Simulation summary

binary-encounter-Bethe (BEB) theory on Hartree-Fock orbitals with an ωB97M-V threshold predicts that gaseous ZnH(SMe) (name: hydrido(methanethiolato)zinc) (remark: not checked against measurements) has a total electron ionization cross section at 70 eV of 9.97 Å², a total electron ionization cross section at 100 eV of 9.56 Å², a total electron ionization cross section at 200 eV of 7.61 Å², a total electron ionization cross section at 500 eV of 4.64 Å² and a total electron ionization cross section at 1000 eV of 2.91 Å². binary-encounter-Bethe (BEB) theory on Hartree-Fock orbitals with an ωB97M-V threshold predicts that gaseous Se(tBu)Cl (name: (tert-butyl)chloroselenium) (remark: not checked against measurements) has a total electron ionization cross section at 70 eV of 17.6 Å², a total electron ionization cross section at 100 eV of 16.9 Å², a total electron ionization cross section at 200 eV of 13.1 Å², a total electron ionization cross section at 500 eV of 7.54 Å² and a total electron ionization cross section at 1000 eV of 4.53 Å². binary-encounter-Bethe (BEB) theory on Hartree-Fock orbitals with an ωB97M-V threshold predicts that gaseous GaMe2(tBu) (name: (tert-butyl)dimethylgallium) (remark: not checked against measurements) has a total electron ionization cross section at 70 eV of 19.8 Å², a total electron ionization cross section at 100 eV of 19.3 Å², a total electron ionization cross section at 200 eV of 15.4 Å², a total electron ionization cross section at 500 eV of 9.14 Å² and a total electron ionization cross section at 1000 eV of 5.61 Å². binary-encounter-Bethe (BEB) theory on Hartree-Fock orbitals with an ωB97M-V threshold predicts that gaseous MgCp2 (name: bis(cyclopentadienyl)magnesium) (remark: not checked against measurements) has a total electron ionization cross section at 70 eV of 24.2 Å², a total electron ionization cross section at 100 eV of 23.3 Å², a total electron ionization cross section at 200 eV of 18.2 Å², a total electron ionization cross section at 500 eV of 10.5 Å² and a total electron ionization cross section at 1000 eV of 6.36 Å².